Calculated properties

r²SCAN with HSE06 band edges run on crystalline HfNb–a-HfO2 interface, with 2 interfacial O atoms per nm² (remark: a learned potential made the glass; doubtful) finished: hole barrier = 4.266 eV
r²SCAN with HSE06 band edges run on largely disordered Sc3Os on amorphous ZrO2 with 4.5 O/nm² between them (remark: a learned potential made the glass; doubtful) finished: hole barrier = 4.437 eV
r²SCAN with hybrid band edges run on a-Si0.6B0.4O1.8/4H-SiC (remark: a learned potential made the glass) finished: hole barrier = 3.885 eV
r²SCAN with hybrid band edges run on a-In0.6Hf0.4O1.7/GaN (remark: a learned potential made the glass) finished: hole barrier = 1.112 eV
r²SCAN with hybrid band edges run on a-Zr0.7Al0.3O1.85/GaN (remark: a learned potential made the glass) finished: hole barrier = 1.381 eV
r²SCAN with HSE06 band edges run on crystalline Ti3TaN4 on amorphous HfO2 with 4.5 O/nm² between them (remark: a learned potential made the glass; doubtful) finished: hole barrier = 3.182 eV
r²SCAN with HSE06 band edges run on crystalline Zr3AlN4–a-Al2O3 interface (remark: a learned potential made the glass; doubtful) finished: hole barrier = 3.104 eV
r²SCAN with HSE06 band edges run on crystalline W3Tc–a-Al2O3 interface, with 4.5 interfacial O atoms per nm² (remark: a learned potential made the glass; doubtful) finished: hole barrier = 3.888 eV
r²SCAN with HSE06 band edges run on crystalline HfTiC2–a-HfO2 interface, with 4.5 interfacial O atoms per nm² (remark: a learned potential made the glass; doubtful) finished: hole barrier = 4.287 eV
r²SCAN with hybrid band edges run on a-Sc0.8Nb0.2O1.7/4H-SiC (remark: a learned potential made the glass) finished: hole barrier = 2.281 eV
r²SCAN with hybrid band edges run on a-Ti0.6Ga0.4O1.8/4H-SiC (remark: a learned potential made the glass) finished: hole barrier = 2.063 eV
r²SCAN with HSE06 band edges run on crystalline NbVN2–a-HfSiO4 interface, with 4.5 interfacial O atoms per nm² (remark: a learned potential made the glass; doubtful) finished: hole barrier = 3.145 eV
r²SCAN with HSE06 band edges run on crystalline Cu3Nb on amorphous Al2O3 with 2 O/nm² between them (remark: a learned potential made the glass; doubtful) finished: hole barrier = 3.871 eV
r²SCAN with HSE06 band edges run on Cu3Ga on amorphous HfO2 (remark: a learned potential made the glass; doubtful) finished: hole barrier = 3.855 eV
r²SCAN with HSE06 band edges run on crystalline W3HfC4–a-HfO2 interface (remark: a learned potential made the glass; doubtful) finished: hole barrier = 3.988 eV
r²SCAN with HSE06 band edges run on crystalline Ti3YC4 on amorphous Al2O3 (remark: a learned potential made the glass; doubtful) finished: hole barrier = 5.004 eV
r²SCAN with HSE06 band edges run on largely disordered Zn3Al–a-HfSiO4 interface, with 7 interfacial O atoms per nm² (remark: a learned potential made the glass; doubtful) finished: hole barrier = 4.551 eV
r²SCAN with HSE06 band edges run on crystalline Pd–a-HfO2 interface, with 7 interfacial O atoms per nm² (remark: a learned potential made the glass; doubtful) finished: hole barrier = 1.574 eV
r²SCAN with HSE06 band edges run on largely disordered CdRe–a-Al2O3 interface, with 4.5 interfacial O atoms per nm² (remark: a learned potential made the glass; doubtful) finished: hole barrier = 3.583 eV
r²SCAN with HSE06 band edges run on largely disordered CaMg on amorphous HfO2 with 4.5 O/nm² between them (remark: a learned potential made the glass; doubtful) finished: hole barrier = 4.658 eV
r²SCAN with HSE06 band edges run on crystalline Zr3TaN4 on amorphous ZrO2 (remark: a learned potential made the glass; doubtful) finished: hole barrier = 4.34 eV
r²SCAN with HSE06 band edges run on crystalline HfTi–a-ZrO2 interface, with 2 interfacial O atoms per nm² (remark: a learned potential made the glass; doubtful) finished: hole barrier = 4.295 eV
r²SCAN with HSE06 band edges run on crystalline Pt3Nb–a-Al2O3 interface, with 2 interfacial O atoms per nm² (remark: a learned potential made the glass; doubtful) finished: hole barrier = 3.093 eV
r²SCAN with HSE06 band edges run on crystalline NbAlC2–a-Al2O3 interface (remark: a learned potential made the glass; doubtful) finished: hole barrier = 4.654 eV